{"formula": "single B atom inserted into amorphous TaN", "case": "in one cell, at the highest saddle of the easiest endless path, with nearby atoms N 2.03, Ta 2.08, Ta 2.13, Ta 2.26, Ta 2.27, Ta 2.28, Ta 2.53 Å away", "xc": "r2SCAN", "remark": "a learned potential made the glass; no mode is imaginary here, as the unstable one also moves the host", "wavenumber of the lowest of three localised boron modes in a rigid host [cm^-1]": 337, "B vibrational frequency (host atoms fixed, middle of three modes) [cm^-1]": 612, "ω_max of the three B vibrational modes in the frozen-host approximation [cm^-1]": 913}